First-principles data

Ag3In8Ga (001) surface (C2) by PBEsol => specific surface energy 0.7 J/m^2
Zn3CoS4 (100) surface (P-43m) by r2SCAN => specific surface energy 0.8 J/m^2
Zr3TiPt2N (211) surface (Fd-3m) by r2SCAN => specific surface energy 2.2 J/m^2
Pb3Th5O4 (112) surface (P4/mmm) by r2SCAN => specific surface energy 1.0 J/m^2
CdZnSiAs2S (010) surface (Cmc2_1) by r2SCAN => specific surface energy 0.4 J/m^2
AlSn2Ge2TaO12 (010) surface (Cmm2) by r2SCAN => specific surface energy 0.9 J/m^2
Mg2Al2B6O (0001) surface (R-3m) by r2SCAN => specific surface energy 1.8 J/m^2
PdCu3Al8 (110) surface (Pm-3m) by r2SCAN => specific surface energy 1.5 J/m^2
Fe3Co4Ni8Ga (101) surface (I4/mmm) by r2SCAN => specific surface energy 2.4 J/m^2
CaTa3ON5 (P1), (112) surface by r2SCAN => specific surface energy 1.4 J/m^2
Nb4As3N (10-11) surface (P6_3/mmc) by r2SCAN => specific surface energy 1.9 J/m^2
Hf2Mo2C3 (C2/m), (31-1) surface by r2SCAN => specific surface energy 2.0 J/m^2
CuPd3O4 (011) surface (Pnnm) by r2SCAN+rVV10 => specific surface energy 1.7 J/m^2
Cu4WO5 (100) surface (I-4) by r2SCAN+U => specific surface energy 0.5 J/m^2
rhombohedral LaAlO3 (R-3c), (12-32) surface by r2SCAN => specific surface energy 1.6 J/m^2
CuAlGeSiAs4 (100) surface (I-4) by r2SCAN => specific surface energy 0.9 J/m^2
ScAu3 (101) surface (I4/mmm) by r2SCAN => specific surface energy 1.2 J/m^2
WRe (101) surface (P4/nmm) by r2SCAN => specific surface energy 3.6 J/m^2
KCuMgSiS4 (010) surface (Pc) by r2SCAN => specific surface energy 0.2 J/m^2
NbTe5 (021) surface (Cmcm) by r2SCAN+rVV10 => specific surface energy 0.3 J/m^2
TiMoRu2 (311) surface (Fm-3m) by PBEsol => specific surface energy 2.5 J/m^2
In5As3Se3 (010) surface (Pmm2) by r2SCAN+rVV10 => specific surface energy 0.6 J/m^2
CuBeSi3As5 (011) surface (P1) by r2SCAN => specific surface energy 0.9 J/m^2
KCu4Te2S (P4/mmm), (103) surface by PBEsol => specific surface energy 0.2 J/m^2
AgInGaAsS2 (001) surface (Imm2) by r2SCAN => specific surface energy 0.3 J/m^2
Sc4Ga4Ti7GeNb4Sb4O48 (Cm), (100) surface by r2SCAN => specific surface energy 1.1 J/m^2
IrSiTe3 (0001) surface (R-3) by r2SCAN+rVV10 => specific surface energy 0.2 J/m^2
Al2Ti2SnGeSiO13 (11-21) surface (P3) by r2SCAN (remark: may be polar) => specific surface energy 1.5 J/m^2
wurtzite ZnSe (P63mc), (10-10) surface by r2SCAN+rVV10 => specific surface energy 0.5 J/m^2; vs expt.: ZnSe (F-43m): surface energy = 0.6 J/m² ((110) face, fracture energy, fracture experiments)
NaB12 (311) surface (Fm-3m) by r2SCAN => specific surface energy 1.7 J/m^2
orthorhombic magnesium silicon nitride (210) surface (Pna2_1) by r2SCAN (remark: may be polar) => specific surface energy 2.3 J/m^2
K2CuHgSiAs3 (010) surface (Pm) by r2SCAN+rVV10 (remark: may be polar) => specific surface energy 0.6 J/m^2